Simulation summary

Calculations on trigonal Cu6In3Sc2GaO12 (P-31m) with GGA-PBEsol yield a mixing energy relative to Cu2InGaO4 and Cu2InScO4 in the P-3m1 structure of 6.981 meV per atom.